Calculated properties

Compound	Space group	Method	Lowest optical phonon at the zone centre (negative if imaginary) [cm⁻¹]
Ga6AlAsSb6	Imm2	PET-OMAD-S (machine-learned potential)	36.45